Simulation summary

compound	space group	system	functional	remark	result
first reaction intermediate for HF2⁻(aq) cleaving the Si-Si bond of Si(SiH3)(OH)2-SiH3 (a silicon cluster model)	-	6 further explicit waters, etchant at 1 mol/L, associative path; at this point: adduct	B3LYP-D4/C-PCM	-	r(Si–Si_leaving) 2.424 Å; Si–F distance to the incoming group 1.840 Å; angle subtended at the central atom by the added group and the leaving group 177 deg
orthorhombic zirconium disilicide	Cmcm	free-standing 1.73 nm thick (010) film, 11 atomic planes, both surfaces ending in Si 2.14 Å above the adjacent Zr plane as cut	PBEsol on rescaled r2SCAN geometries	not checked against measurements	E − E_bulk per atom (0 K, μ of excess atoms set to that of diamond-cubic Si) 0.225 eV atom⁻¹; excess energy per unit nominal surface area at 0 K with diamond-structure silicon as the reference for surplus atoms 1.90 J m-2
sinoite (disilicon dinitride oxide)	-	complex formed by a F atom occupying an O lattice site and an O-on-N antisite defect, charge +1, spin 1/2, about C1 symmetry, nucleus: O with 2 Si at 1.60 to 1.64 Å, 3.51 Å from the atom with the most spin	DD-PBE0 on HSE06 geometries	this charge is never the stable one	isotropic ¹⁷O hyperfine constant A_iso -2.78 MHz; electron–nuclear dipolar coupling constant T for ¹⁷O (A∥ = A_iso + 2T) -1.63 MHz; eQV_zz/h at the ¹⁷O nucleus -5.67 MHz; atomic spin population (Voronoi partitioning) 0.019 electrons
gas-phase ligand exchange Nb((CH3)3CN)(N(CH3)2)3 + SiH2I2 → Nb((CH3)3CN)(N(CH3)2)2I + SiH2IN(CH3)2	-	-	transition-state theory with Eckart tunneling on PW6B95-D3(BJ)//ωB97X-D3(BJ)	not checked against measurements; overstated, as the saddle lies below the reactants	log10 of the bimolecular rate constant in cm³/(molecule·s) at 100 °C (high-pressure limit) -11.0; log10 of the bimolecular rate constant in cm³/(molecule·s) at 200 °C (high-pressure limit) -12.3; log10 of the bimolecular rate constant in cm³/(molecule·s) at 300 °C (high-pressure limit) -13.1; log10 of the bimolecular rate constant in cm³/(molecule·s) at 400 °C (high-pressure limit) -13.7
substitutional Cl at the O site in a-InGaZnO with In:Ga:Zn = 1:3:6	-	O site, originally CN = 3 with r(O–Ga) = 1.82, 1.83 Å and r(O–Zn) = 1.98 Å	HSE06	a learned potential made the glass; not checked against measurements; one site in one model; one of its charges may have a lower form; the ion has left its site, so it's more like an interstitial near a neutral vacancy; includes a lasting rearrangement of the glass	(-/+) CTL below the CBM -0.04 eV
monoclinic hafnium(IV) oxide	P21/c	vanadium atom occupying a Hf lattice site, charge -2, spin 3/2, about C1 symmetry, nucleus: O with 3 Hf at 2.09 to 2.19 Å and 1 V at 2.20 Å, 2.2 Å from the atom with the most spin	r2SCAN on HSE06 geometries	-	eQV_zz/h at the ¹⁷O nucleus -0.84 MHz; atomic spin population (Voronoi partitioning) 0.033 electrons
COOH on Mo(321) at an initial Cp coverage of 2.4 nm⁻²	-	1.67 nm² surface supercell	rev-vdW-DF2	this method missed its lab check on clean surfaces; the layer has a lower arrangement that the search missed	ΔEf (vs. H2O(g), CH4(g), H2(g)) 0.70 eV
(001) silicon with HfO2 over an interlayer of SiO2	-	O atom (bonded to 2 Hf at 1.95 to 2.06 Å with an angle of 107°; 2.0 Å from the defect's centre; 3.1 Å into the amorphous HfO2 from the SiO2/HfO2 interface nearest the channel's upper face) at an O vacancy (charge +2; 4.5 Å into the amorphous HfO2 from the SiO2/HfO2 interface nearest the channel's upper face) in a stack	HSE06 ΔSCF	atoms' shifts narrowly missed their lab check; one small model of the interface; includes a wider rearrangement of the stack; a final state kept from drawing electrons into an empty level; includes this model's interface dipole	O 1s core-level shift relative to the mean binding energy inside the defect-free amorphous SiO2 on the channel's upper face -2.08 eV
Ge dangling bond (backed by three Si) with N in place of the Ge near the interface of SiO2 on relaxed Si0.75Ge0.25(001)	-	within Si0.75Ge0.25, 0.6 Å from interface no. 2	HSE06	one site in one model	net spin magnetic moment in charge state -2 0.00 μB; minimum bond length at the N atom (N–Si bond), charge state -2 1.639 Å; partial charge of the nitrogen atom from intrinsic atomic orbitals, charge state -2 -1.13 e
two-HF pathway for Si–N cleavage of the silicon nitride model cluster Si(NHSiH3)(NH2)2-NHSiH3 in water	-	microsolvated by 3 additional H2O, c(preassociated etchant) = 1 mol/L, associative path	ωB97M-V/C-PCM//B3LYP-D4	this method missed its lab check; the change with temperature is unreliable; probably overstates the barrier, as another protonated group would leave first; ωB97M-V's Si-N barriers are far below those from measured etch rates	log10 of the Eyring rate constant per bond (s⁻¹) at 80 °C and 1 M preassociated etchant 6.2
an O vacancy near the interface of HfO2 on GaAs(110)	-	0.8 Å into the amorphous HfO2 from interface 1, the upper (110) face of GaAs against HfO2, at a site bonded to 1 Ga + 2 Hf	r2SCAN	one site in one model; one charge is only metastable; a lower structure may be missing; the same calculation in HSE06 missed its lab check	+2/+1 trap level above the GaAs valence band edge -0.41 eV; +2/0 trap level above the GaAs valence band edge -0.45 eV
single W atom adsorbed on the Al(111) surface at a biaxial tensile strain of 3%	-	-	PBEsol	the same calculation in r2SCAN+rVV10 missed its lab check on metal adatoms; functionals disagree on its spin	E_ads (vs. isolated atom, negative = bound) -5.326 eV